BiSbS3 (space group C2/m) by PBE+D3(BJ) -> mean spacing of the layers 8.885 Å
W₂NbS₄Se₂ (space group Cm) by PBE+D3(BJ) -> mean spacing of the layers 6.053 Å
HfZrSe₂Te₂ (space group P2/m) by PBE+D3(BJ) -> mean spacing of the layers 6.394 Å
VNi₃Te₈ (space group C2/m) by rVV10 -> mean spacing of the layers 5.681 Å
Nb₃MoS₈ (space group Cm) by PBE+D3(BJ) -> mean spacing of the layers 5.866 Å
Ge2SSe (space group P21/m) by rVV10 -> mean spacing of the layers 5.495 Å
MoSeTe (space group C2/m) by rev-vdW-DF2 -> mean spacing of the layers 6.867 Å
ZrSe₃ (space group P2₁/m) by r²SCAN+D3(BJ) -> mean spacing of the layers 9.396 Å
HfPtSe3Te (space group Pm) by PBE+D3(BJ) -> mean spacing of the layers 6.075 Å
Hf₂TiS₃Se₃ (space group Cm) by r²SCAN+D3(BJ) -> mean spacing of the layers 5.992 Å
TaWSe₄ (space group C2/m) by PBE+D3(BJ) -> mean spacing of the layers 6.321 Å
W2MoS5Se (space group Cm) by r²SCAN+D3(BJ) -> mean spacing of the layers 6.251 Å
CuSb₄AlTe₈ (space group C2/m) by rev-vdW-DF2 -> mean spacing of the layers 13.34 Å
ordered Sb₂S₁.₅Te₁.₅ (space group Cm) by PBE+D3(BJ) -> mean spacing of the layers 9.544 Å
SnMoSSe₃ (space group Cm) by PBE+D3(BJ) -> mean spacing of the layers 5.956 Å
SnPtSe4 (space group P2/m) by PBE+D3(BJ) -> mean spacing of the layers 5.345 Å
PdNb₂S₃Se₃ (space group Cm) by PBE+D3(BJ) -> mean spacing of the layers 5.898 Å
Bi5SbTe9 (space group Cm) by PBE+D3(BJ) -> mean spacing of the layers 10.07 Å
FeNbSe₄ (space group Cm) by PBE+D3(BJ) -> mean spacing of the layers 6.247 Å
ordered Sn₀.₅Ge₀.₅Se₂ (space group C2/m) by PBE+D3(BJ) -> mean spacing of the layers 5.962 Å
BiInSb₂Te₆ (space group Cm) by PBE+D3(BJ) -> mean spacing of the layers 9.959 Å
SnPtS4 (space group P2/m) by PBE+D3(BJ) -> mean spacing of the layers 5.301 Å
ordered ZrSe₁.₅Te₀.₅ (space group Cm) by PBE+D3(BJ) -> mean spacing of the layers 6.234 Å
WMo₂S₃Se₃ (space group Cm) by PBE+D3(BJ) -> mean spacing of the layers 6.221 Å
ZrTiTe4 (space group P2/m) by PBE+D3(BJ) -> mean spacing of the layers 6.426 Å
ordered Hf₀.₈Zr₀.₂Se₂ (space group C2/m) by r²SCAN+D3(BJ) -> mean spacing of the layers 6.191 Å
Ta₂WS₆ (space group Cm) by PBE+D3(BJ) -> mean spacing of the layers 5.923 Å
In₅GaSe₆ (space group Cm) by r²SCAN+D3(BJ) -> mean spacing of the layers 8.390 Å
Sn₂Ge₂SSe₃ (space group Pm) by rev-vdW-DF2 -> mean spacing of the layers 11.37 Å
HfSn₃S₈ (space group C2/m) by r²SCAN+D3(BJ) -> mean spacing of the layers 5.943 Å
Bi₃Sb₃Se₄Te₅ (space group Cm) by PBE+D3(BJ) -> mean spacing of the layers 9.836 Å
MoSSe (space group Cm) by PBE+D3(BJ) -> mean spacing of the layers 6.176 Å